Simulation summary

compound  symmetry  system  method  remark  result
AgCa  Cmcm, #63  (010) face, thickness t = 22.8 Å  PBE  -  WF 2.70 eV
BiSbSeTe2  -  neutral Te vacancy (next to 2 Bi and 1 Sb) in a sheet, cell size N_atoms = 20  HSE06  doubtful  ionization potential (IP) 4.95 eV
In5AlP2As4  Pm  Te substituting for As (site 2 of 4), 1 in 8  LAK  -  theoretical largest gap near EF 0.982 eV; theoretical gap between the highest occupied and lowest unoccupied levels 0.000 eV
NiPtCo  -  (001)-oriented film, ~13 Å slab cut parallel to {0001} of the hexagonal parent structure, with Au occupying the outermost Pt sites  PBEsol  -  WF 4.94 eV
CuTe  -  Cl on the Te site in a sheet, x_Cl = 25%  PBE  -  D(E) averaged from about 0.4 eV below to about 0.4 eV above EF 0.557 states/eV per atom
Al4ZnNi  I422, #97  Cu on the Ni site, 1 out of 4  LDA  -  D(E) averaged from about 0.4 eV below to about 0.4 eV above EF 0.352 states/eV per atom
VF2  P42/mnm  under +0.5% of biaxial strain in the (001) plane  PBEsol  -  theoretical largest gap near EF 0.552 eV; theoretical gap between the highest occupied and lowest unoccupied levels 0.552 eV
AlPS4  I-4  Ge substituting for P, 20% Ge  r²SCAN+rVV10  -  total magnetic moment per cell 0.990 μB; largest atomic spin magnetic moment 0.093 μB